Computed values

compound	space group	theory	remark	B/G	longitudinal sound velocity v_L [km/s]	shear-wave speed c_s [km/s]	average sound speed v_avg [km/s]	T_D [K]	minimum lattice thermal conductivity κ_min [W m⁻¹ K⁻¹]
Al6C3N2	R-3m	r2SCAN	-	1.48	10.5	6.29	6.96	926	2.6
Ga3Ru4Mn	I4/mmm, No. 139	r2SCAN	metallic, and in good metals electrons carry most of the heat	1.95	6.04	3.33	3.72	466	1.3
CuNi4	I4/m, No. 87	r2SCAN	metallic, and in good metals electrons carry most of the heat	2.21	5.99	3.18	3.55	480	1.4
SrLaAgAu	Amm2	r2SCAN	metallic, and in good metals electrons carry most of the heat	3.01	3.00	1.44	1.62	157	0.35
zirconyl sulfate	C2/c, No. 15	r2SCAN	-	1.64	5.50	3.19	3.54	439	1.1
Sc2GaSn	P21/m	r2SCAN	metallic, and in good metals electrons carry most of the heat	1.67	5.21	3.01	3.34	355	0.80
ZnIrBa2N	P4/mmm, No. 123	r2SCAN+rVV10	metallic, and in good metals electrons carry most of the heat	2.07	3.88	2.11	2.35	240	0.53
AlTaIr2	P4/mmm, No. 123	r2SCAN	metallic, and in good metals electrons carry most of the heat	1.88	5.28	2.95	3.28	399	1.0
orthorhombic BaBr2	Pnma	r2SCAN+rVV10	-	2.50	3.11	1.59	1.78	164	0.34
Y6C2NSe3	C2/m, No. 12	r2SCAN	metallic, and in good metals electrons carry most of the heat	1.46	6.03	3.61	3.99	440	1.0
Sn4Ga3MgSr2	P-4m2, No. 115	r2SCAN	metallic, and in good metals electrons carry most of the heat	3.71	3.38	1.51	1.70	169	0.40
SrFe2C2	I4/mmm	r2SCAN	metallic, and in good metals electrons carry most of the heat	1.52	5.84	3.46	3.83	485	1.3
Al5Fe3O12	C2/m, No. 12	r2SCAN+U	-	2.40	8.56	4.43	4.96	688	2.1
RhAsS	P213	r2SCAN	-	1.52	6.40	3.79	4.20	493	1.2
Au5Zn3	Cmmm	r2SCAN	metallic, and in good metals electrons carry most of the heat	5.32	3.37	1.31	1.48	174	0.52
TlCs4SbCl12	I4_1/amd, No. 141	r2SCAN+rVV10	-	1.83	2.56	1.44	1.60	153	0.31